Computed values

Calculations on interstitial Ge in amorphous Si2N2O (q = 0, mean over supercells) with DFT (r2SCAN) (remark: a learned potential made the glass) yield a Bader charge of Ge at the highest-energy point of the migration path of 0.90 e, a M_tot (migration transition state) of 0.0 μB, a first-neighbor distance of Ge at the saddle point for migration of 1.94 Å and a saddle-point strain energy of the amorphous network during migration of 4.78 eV.